DFT results

wurtzite aluminum nitride [P63mc], carbon–vacancy defect pair (C_{N}–v_{N}), in the lowest-lying minimum on its diffusion path / HSE (remark: a rival form or path lies close; not checked against measurements) / lowest principal elastic dipole moment at charge +2 and EF = Ev (positive sign: defect expands the lattice): 10.7 eV / elastic dipole tensor, middle principal component, q = +2, EF at VBM, positive if the defect expands the lattice: 11.1 eV / maximum eigenvalue of the elastic dipole tensor Pij for q = +2 and EF = E_VBM (positive = expansive): 22.6 eV
hcp ruthenium metal, substitutional platinum / GGA-PBEsol (remark: this method missed its lab check) / lowest eigenvalue of the elastic dipole tensor (positive for lattice expansion): 3.0 eV / P2, elastic dipole tensor eigenvalue with P1 ≤ P2 ≤ P3 (positive for expansion): 3.0 eV / largest principal value of the elastic dipole tensor (positive for lattice expansion): 3.9 eV
zinc-blende silicon carbide, manganese replacing silicon, lowest formation energy configuration for each q / r²SCAN (remark: not checked against measurements) / minimum principal component of the elastic dipole tensor for q = 0 (positive = expansive): 1.4 eV / intermediate eigenvalue of the elastic dipole tensor in charge state 0 (positive for lattice expansion): 1.4 eV / highest principal component of the elastic dipole tensor, P_max (charge state 0, positive for expansion of the host): 8.1 eV
fcc iridium, ruthenium-vacancy complex (Ru_{Ir}–v_{Ir}), in the lowest-lying minimum on its diffusion path / GGA-PBEsol (remark: a rival form or path lies close; this method missed its lab check) / lowest eigenvalue of the elastic dipole tensor (positive for lattice expansion): -14.7 eV / P2, elastic dipole tensor eigenvalue with P1 ≤ P2 ≤ P3 (positive for expansion): -14.7 eV / largest principal value of the elastic dipole tensor (positive for lattice expansion): -14.6 eV